Simulation summary

SrMgAg5 (space group I-4m2, No. 119) (-0.5% biaxial strain in the (001) plane) was studied in AM05, where its electronic DOS in a window of about ±0.2 eV centered on the Fermi energy equals 0.395 states/eV per atom.
Within LDA, Hg2PoTe (space group P4/mmm) (+1% uniaxial strain along [110]) is found to have an electronic DOS in a window of about ±0.2 eV centered on the Fermi energy of 0.570 states/eV per atom, a Fermi-surface average of vF of 7.770 10⁵ m/s, a strain energy of 1.089 meV atom⁻¹ and a σ (uniaxial, tension positive) of 1.173 GPa.